{"compound": "Mg3Se2Te", "space_group": "Cc", "system": "(010) surface, 13.0 Å film", "method": "DFT (PBEsol)", "electron affinity (EA) [eV]": 3.64}
{"compound": "K2AgVS4", "space_group": "Fddd, #70", "system": "(010) face, 6.4 Å thick", "method": "HISS", "electron affinity (EA) [eV]": 2.95}